First-principles data

* Cs₂Th(SH)₂S₂ (P-1): r²SCAN+rVV10 shifted to the HSE06 gap refractive index at 589 nm for light polarized nearly perpendicular to the ab plane 2.00, n(589 nm) at 7° from the b axis 2.04, real part of the refractive index at 589 nm with the electric field 5° off the a axis 2.17
* Li5Mn2CrO8 (C2/m): r²SCAN+U E_above_hull 49 meV atom⁻¹, calculated density 4.04 g cm⁻³
* InTe3 (Cmcm): r²SCAN+rVV10 Vzz at the In nucleus -11.0 ×10²¹ V/m², EFG asymmetry parameter η at the In site 0.02, In quadrupolar coupling constant CQ (absolute value) 206 MHz, highest-frequency In NQR line 34.3 MHz
* Y₈Ag₂Ga (C2/m): r2SCAN gallium 4p occupation number per atom 2.6, occupied Ga 4p band centre relative to EF -1.79 eV
* BaEuMgTe3 (Cmcm): r²SCAN+rVV10 unsigned on-site spin magnetic moment (Eu, w/ SOC) 6.86 μ_B, total spin moment M_spin with spin–orbit coupling (SOC) 6.98 μB per formula unit
* CrPTe (P2₁3): r2SCAN saturation magnetization 0.57 T
* LuCoO2 (R-3m): r²SCAN+U cell volume per atom 14.7 Å^3/atom
* Sc₃NiSi₃ (Pnma): r2SCAN avg. Bader charge (Sc) 1.49 e, avg. Bader charge (Ni) -0.78 e, avg. Bader charge (Si) -1.23 e
* RbLiMnBr₄ (P2₁/m): r²SCAN+U+rVV10 avg. Bader vol. (Rb) 29.1 Å³, avg. Bader vol. (Li) 3.9 Å³, avg. Bader vol. (Mn) 14.8 Å³, avg. Bader vol. (Br) 41.1 Å³
* TaCoGe (Pnma): r2SCAN elastic constant C44 119 GPa, elastic constant C55 127 GPa, elastic constant C66 156 GPa
* KVOCl₄ (C2): r²SCAN+rVV10 electron DOS effective mass 9.2 mₑ, effective DOS Nc (T = 300 K) 7e+20 cm⁻³, energy difference between the first and second conduction bands 1.15 eV, valence-band hole effective mass 3.8 mₑ, density of states effective mass of holes 10 mₑ, valence-band effective DOS at 300 K 8.1e+20 cm⁻³
* Chevrel phase InMo₆Se₈ (R-3): r2SCAN ⟨ε2^inter⟩ (800–2500 nm) 9.1